DFT results

Q: What does r2SCAN on r2SCAN+rVV10 geometries give for the reaction B-C + NH3 → B-NH2 + H-C of one molecule with one B-C bond in SiBCN (amorphous, 8 at% H, model formula Si28B24N54C8H10) (for cleavage of one typical 1.57 Å bond between the attacked B center with 2 N and 1 C ligands and a leaving C shared by 2 B and 2 Si at 108, 113 and 114 degrees to that bond) (remark: barely checked against measurements; the glass is a bond-switching model; this glass's gap and easiest reactions may be those of defects; probably about 0.2 eV too low, to judge by coupled cluster on molecules)?
A: The TS energy (relative to the isolated molecule and bare glass) is 2.06 eV and the energy barrier relative to the most stable pre-reaction complex at the bond is 2.07 eV.

Task: estimate the r2SCAN+rVV10//rev-vdW-DF2 result for scission of surface-bound CHCO into surface-bound CH and CO on Co(0001) (remark: the same calculation in rev-vdW-DF2 missed its lab check).
Answer: E_a from the adsorbed reactant 0.66 eV

Task: estimate the r2SCAN+rVV10 result for the reaction GeH4(g) → GeH3* + H* (dissociative adsorption) at neighbouring atoms of two dimers in one row (bare Ge and bare Ge) on unpassivated, adsorbate-free Si(001) surface, 2×1 (A = 2.36 nm² per surface cell) (remark: a state with two lone dangling bonds may have a lower, spin-polarized form).
Answer: change in zero-point energy from the separated reactants to the product 0.04 eV

Q: What does r2SCAN give for In at the coincidence interface of Mo(110) with Al-terminated α-Al2O3(0001) (substituting on the most open Mo site, one solute atom per 0.77 nm², matched at 11:4 surface cells, rotated by 7.1°, Al2O3 strained by 2.4% and -3.9%) (remark: not checked against measurements; an idealized interface, with no sites tried inside the Al2O3; the cell's two interfaces act on each other across the thin layer)?
A: The E_seg relative to a substitutional site in bulk Mo (negative if bound) is -0.96 eV.